Calculated properties

A La_Al center in zincblende aluminum phosphide (F-43m) (neutral charge state) was studied in HSE06 hybrid DFT (remark: from a small supercell, whose images affect the defect strongly), where its distance from La to P (the 4 nearest P) equals 2.75 Å and its stretching force constant between La and P (the 4 nearest P) equals 7.3 eV/Å².